Computed values

Al on Hf's site next to Si on Hf's site in HfZrO4 (Pc) (polar orthorhombic phase, Hf and Zr in alternate (001) planes, charge -1, C1 symmetry, local vibrational mode: the 3rd highest of 3) was studied in r2SCAN meta-GGA (remark: its lab check passed, but had no case like this), where its harmonic wavenumber equals 842 cm-1, its harmonic wavenumber (³⁰Si in place of ²⁸Si at the defect's Si) equals 831 cm-1 and its harmonic wavenumber (¹⁸O in place of ¹⁶O at an O 1.66 Å from the defect's Si) equals 828 cm-1. Within r2SCAN+rVV10, polar orthorhombic (Pca21) Hf0.5Zr0.5O2 with La on 3.12% of the cation sites and H on 1.56% of the anion sites (stress-free, one quasi-random Zr16Hf15LaO63H cell, single domain, axis 1 the long one and 3 along the polarization as counted from fluorite) (remark: not checked against measurements) is found to have an elastic constant C11 of 376 GPa, an elastic constant C22 of 391 GPa, an elastic constant C33 of 377 GPa, an elastic constant C23 of 129 GPa, an elastic constant C13 of 112 GPa and an elastic constant C12 of 148 GPa. Within rev-vdW-DF2, the reaction Rh(acac)3* → Rh(CH₃C(O)CHC(CH₂)O)(acac)2* + H* on Rh(211) precovered with 4.5 Si per nm² (1.78 nm² cell, acac: acetylacetonate) is found to have a C-H distance in the transition state (breaking bond) of 1.52 Å, a magnitude of the transition state's imaginary frequency (rigid slab) of 937 cm-1, a net Bader charge on the adsorbate in the transition state of -1.46 e and a zero-point correction to the forward barrier of -0.16 eV. A Be–vacancy defect pair (BeGa–VGa) in wurtzite GaN (charge -1, spin 3/2, about C1 symmetry, nucleus: Ga with 4 N at 1.93 to 1.97 Å, 1.93 Å from the atom with the most spin) was studied in DD-PBE0 on HSE06 geometries (remark: the isotropic part lacks core polarization), where its isotropic ⁶⁹Ga hyperfine coupling a equals -36.6 MHz and its axial ⁶⁹Ga hyperfine coupling b (A∥ = a + 2b) equals 1.27 MHz. An ordered monolayer of the carboxylic acid C7H5F9O2 (R-COOH → RCOO* + H*, R = 1H,1H,2H,2H-perfluorohexyl, H* on a surface anion) on adsorbate-free anatase TiO₂(101) (2.58 molecules per nm², 1 per cell) was studied in rev-vdW-DF2 (remark: not checked against measurements), where its reaction energy per molecule (from the uncoated surface and the gas, negative if favourable) equals -1.76 eV and its reaction energy per area (from the uncoated surface and the gas, negative if favourable) equals -4.5 eV/nm². Within optB88-vdW//rev-vdW-DF2, the elementary step SiH(CH₃)₃* → Si(CH₃)₃* + H* on I-covered Mo(110) with 5.3 preadsorbed I atoms per nm² (1.12 nm² cell) (remark: the same calculation in rev-vdW-DF2 missed its lab check on clean surfaces' barriers; the clean surface's value is doubtful; it binds differently on the clean surface) is found to have an energy of the transition state less that on the clean surface, both relative to the gas of 0.58 eV. HfO₂:Y (Pca2₁, 6.25% cation-site substitution, 1.56% of O sites vacant for charge balance) (clamped to the polar phase's (111) plane at +3% biaxial strain, in its own lowest orientation, one quasi-random Hf30Y2O63 cell) was studied in DFT-LDA (remark: not checked against measurements), where its shortest edge of the pseudocubic cell equals 5.059 Å, its middle edge of the pseudocubic cell equals 5.073 Å and its longest edge of the pseudocubic cell equals 5.251 Å. Within DD-PBE0, amorphous indium gallium zinc oxide (In:Ga:Zn = 1:2:1 in atomic ratio) with interstitial oxygen (at a site where it rests at charge 0 as a peroxide ion, with O bonded to In at 2.11 Å, In at 2.21 Å, and O bonded to Zn at 2.03 Å, Zn at 2.21 Å, In at 2.25 Å, Fermi level at the conduction band minimum, against ½O2) (remark: a learned potential made the glass; not checked against measurements, and a related check on crystals missed; a single hole may be bound too weakly; one site in one model) is found to have a formation energy (charge -1) of 0.01 eV. Re on Sb's site in stibnite Sb2S3 (Pnma) (on the 4c site with 6 S neighbours at a mean 2.84 Å) was studied in HSE06 hybrid DFT (remark: this charge state isn't settled), where its distance from the Re atom to its nearest neighbour, S (charge -3) equals 2.34 Å and its displacement of the Re atom from the lattice site (charge -3) equals 0.12 Å. A Mg–Zr defect pair (MgAl–ZrAl) in sapphire (Al₂O₃) (in its lowest form at each charge) was studied in DD-r2SCAN (remark: not checked against measurements), where its lowest principal value of the elastic dipole (positive if it expands the crystal) (charge 0) equals 21.3 eV, its middle principal value of the elastic dipole (positive if it expands the crystal) (charge 0) equals 25.3 eV and its highest principal value of the elastic dipole (positive if it expands the crystal) (charge 0) equals 27.7 eV. A Cl–Ga defect pair (ClO–GaZr) in monoclinic ZrO₂ (in its lowest form at each charge) was studied in HSE06 hybrid DFT (remark: not checked against measurements), where its change in formation energy at a hydrostatic volume change of -1.5% (charge -2, Fermi level at the valence band top) equals 151 meV, its change in formation energy at a hydrostatic volume change of +1.5% (charge -2, Fermi level at the valence band top) equals -129 meV, its change in formation energy at -2% biaxial strain in the (001) plane (charge -2, Fermi level at the valence band top) equals 422 meV, its change in formation energy at +2% biaxial strain in the (001) plane (charge -2, Fermi level at the valence band top) equals -417 meV, its change in formation energy at -1% strain under uniaxial stress along [100] (charge -2, Fermi level at the valence band top) equals 42 meV and its change in formation energy at +1% strain under uniaxial stress along [100] (charge -2, Fermi level at the valence band top) equals -54 meV. polar Pca2₁ Hf₀.₅Zr₀.₅O₂ with cation-site fractions of 6.25% La and 6.25% Ta ((001) film at +2% biaxial strain, one quasi-random Hf14Zr14La2Ta2O64 cell) was studied in HSE06 on r2SCAN+rVV10 geometries (remark: not checked against measurements), where its calculated band gap (counting any defect levels) equals 5.29 eV. Within rev-vdW-DF2, the reaction NiCp(NO)* → Ni(NO)* + (Cp)* on Ni/Si-terminated NiSi(111) precovered with 4.3 I per nm² (1.16 nm² cell) (remark: the saddle has no imaginary mode on a rigid slab; the layer rearranges into a higher form than its reference, and a lower one may exist; DFT didn't follow the whole path; the saddle is mainly another motion than the bond's breaking; further bonds break past the saddle) is found to have a Ni-C distance in the transition state (breaking bond) of 2.11 Å, a net Bader charge on the adsorbate in the transition state of -2.04 e and a zero-point correction to the forward barrier of -0.03 eV. the reaction Ir(CH2CH)(acac)* → Ir(CH2CH)* + acac* on Ir(100) (acac: acetylacetonate) was studied in harmonic transition-state theory on rev-vdW-DF2 (remark: this method missed its lab check on barriers), where its log10 of the forward rate constant in s⁻¹ (200 °C) equals 4.5, its log10 of the forward rate constant in s⁻¹ (300 °C) equals 6.2, its log10 of the forward rate constant in s⁻¹ (400 °C) equals 7.4 and its log10 of the backward rate constant in s⁻¹ (300 °C, per site at unit coverages) equals 6.3. Within PW6B95-D3(BJ)//ωB97X-D3(BJ), the gas-phase formation of B(OH)₃ and HCl from BCl(OH)₂ and H₂O by protonolysis (remark: the same calculation in ωB97M-V missed its lab check on activation energies) is found to have an activation enthalpy at 298 K (from separated reactants, singlet path) of 47.7 kJ/mol. Within RPBE//rev-vdW-DF2, the reaction CoCp(CO)2* → CoCp(CO)* + CO* on Co/Si-terminated CoSi(100) precovered with 6.4 Cl per nm² (1.56 nm² cell) (remark: the barrier may be too high, as the path starts above the reactants' lowest state; any barrier to entering the layer is left out) is found to have an energy of the transition state relative to the gas-phase reactant of 2.17 eV. An O atom (neighbours Ga at 1.91 Å (which has 5 O), Ga at 2.02 Å (4 O), In at 2.32 Å (6 O), In at 2.35 Å (6 O); 1.75 Å from the defect) at an O vacancy (charge +2; the missing O was bonded to 3 Ga; nearest metals Ga at 1.6 Å, Ga at 2.3 Å, Ga at 3.0 Å, Ga at 3.2 Å and Ga at 3.3 Å) in amorphous In-Ga-Zn oxide (In:Ga:Zn = 1:4:1) (1 eV broadening, energy scale calibrated to ZnO's measured peak) was studied in LAK with a full core hole on r2SCAN geometries (remark: such values missed their lab check; a learned potential made the glass; includes a lasting rearrangement of the glass), where its peak energy of the O K-edge absorption (5th of 5 peaks) equals 545.5 eV. Within r2SCAN meta-GGA, the near-interface indium dangling bond (backed by two phosphorus atoms and one oxygen atom) in a stack of Al₂O₃ on indium-terminated InP(001) (0.4 Å into the InP from interface 2, the lower cation-terminated (001) face of InP against Al2O3, total charge 0, reaction: In• + NH3 → In-NH2 + H) (remark: one path at one site in one model; the released atom ends up bonded, not free; only H's modes are counted, with one too many at the saddle; not checked against measurements) is found to have a zero-point correction to the forward barrier (with hydrogen) of -0.205 eV, a zero-point correction to the forward barrier (with deuterium) of -0.145 eV, a zero-point correction to the reverse barrier (with hydrogen) of -0.051 eV, a zero-point correction to the reverse barrier (with deuterium) of -0.036 eV, a zero-point correction to the reaction energy (with hydrogen) of -0.154 eV and a zero-point correction to the reaction energy (with deuterium) of -0.109 eV. Within PBE0-D3(BJ)//ωB97X-D3(BJ), the gas-phase ion-pair formation e⁻ + W(CO)4(thf) → W(CO)3(thf)⁻ + CO⁺ + e⁻ (thf: tetrahydrofuran) (remark: not checked against measurements) is found to have a thermochemical threshold energy at 0 K of 15.09 eV. Within RPBE//rev-vdW-DF2, Ni(tmeda) adsorbed on Si-terminated NiSi2(111) precovered with 15.6 Ni per nm² (1.15 nm² cell, tmeda: tetramethylethylenediamine) (remark: the same calculation in rev-vdW-DF2 missed its lab check on clean surfaces) is found to have a formation energy (against Ni(s), CH4(g), NH3(g) and H2(g)) of 7.25 eV and a change in adsorption energy from the clean surface (positive if weaker) of 0.55 eV. Within r2SCAN meta-GGA, Sn diffusion via vacancies in cubic Mo₃Si (#223) (on Mo's site, paired with a vacancy of Mo) (remark: this method missed its lab check; an upper bound) is found to have an activation energy of diffusion at a fixed vacancy concentration of 1.92 eV. Within LAK with a full core hole on r2SCAN geometries, an O atom (neighbours Ga at 1.82 Å (which has 4 O), Ga at 1.89 Å (5 O), In at 2.14 Å (6 O)) in a-InGaO (In:Ga = 1:5) (defect-free, quenched sample 6, 1 eV broadening, energy scale calibrated to ZnO's measured peak) (remark: such values missed their lab check; a learned potential made the glass) is found to have an onset of the O K-edge absorption (where the cross-section reaches 0.25 Mb) of 532.38 eV, a centroid of the O K-edge absorption (over 528 to 548 eV) of 538.81 eV, a peak energy of the O K-edge absorption (1st of 3 peaks) of 534.1 eV, a peak energy of the O K-edge absorption (2nd of 3 peaks) of 536.3 eV and a peak energy of the O K-edge absorption (3rd of 3 peaks) of 538.7 eV. The reaction O-H* + AlH3(NEtMe2) → O-AlH2(NEtMe2)* + H2 (first ligand exchange) on (101) face of α-cristobalite (SiO₂) bearing 4.9 single silanols (≡Si–OH) per square nanometre (1.63 nm² cell) was studied in transition-state theory on r2SCAN+rVV10 (remark: this method missed its lab check on barriers), where its log10 of the rate constant of crossing the barrier in s⁻¹ (from the adsorbed state, 100 °C) equals 6.0, its log10 of the rate constant of crossing the barrier in s⁻¹ (from the adsorbed state, 200 °C) equals 7.3, its log10 of the rate constant of crossing the barrier in s⁻¹ (from the adsorbed state, 300 °C) equals 8.1 and its log10 of the rate constant of crossing the barrier in s⁻¹ (from the adsorbed state, 400 °C) equals 8.7. The reaction Y-O + NH3 → Y-NH2 + H-O of one molecule with one Y-O bond in Y₂Si₂O₇ (amorphous) (at one 2.39 Å bond picked for a low transition state, with the attacked Y bonded to 8 O, and the leaving O to 1 Si and 2 Y at angles of 92° and 112° to the bond) was studied in r2SCAN+rVV10 (remark: this method missed its lab check on reaction energies; a learned potential made the glass; other bonds change too; the search is unsure in glasses with a metal), where its free energy of reaction (each gas at 1 bar, 25 °C) equals 0.61 eV, its free energy of reaction (each gas at 1 bar, 400 °C) equals 1.25 eV and its free energy of reaction (each gas at 1 bar, 900 °C) equals 2.06 eV.